According to HSE06, MgY2Se4 (Fd-3m) has a magnetic moment of 0.00 μB/atom.
According to r²SCAN, CuLaLiGe2 (I-4m2) has a magnetic moment of 0.00 μB/atom.
According to r2SCAN+U, α-Ti3O5 has a magnetic moment of 0.00 μB/atom.
According to r2SCAN+rVV10, Zr2CN (R-3m) has a magnetic moment of 0.00 μB/atom.
At the r²SCAN level, Mn2Co4GaGe (R-3m) shows a magnetic moment of 1.16 μB/atom.
At the r²SCAN level, SnCdSbAs (Cc) shows a magnetic moment of 0.00 μB/atom.
At the HSEsol level, Sr8Ca15VSb16 (Cm) shows a magnetic moment of 0.07 μB/atom.
According to r²SCAN, Ni6Sm3Sb5 (Pmmn) (remark: 4f moments left out) has a magnetic moment of 0.00 μB/atom.